DFT results

compound  space group  functional  result
Y5CoBi2  Pnma  r2SCAN+rVV10  states at the Fermi level per eV per atom of its element (Y 4d) 0.62; states at the Fermi level per eV per atom of its element (Co 3d) 0.17; states at the Fermi level per eV per atom of its element (Bi 6s) 0.006; states at the Fermi level per eV per atom of its element (Bi 6p) 0.078
Rh3Ge2  Cmcm  r2SCAN meta-GGA  states at the Fermi level per eV per atom of its element (Rh 4d) 0.75; states at the Fermi level per eV per atom of its element (Ge 4s) 0.029; states at the Fermi level per eV per atom of its element (Ge 4p) 0.17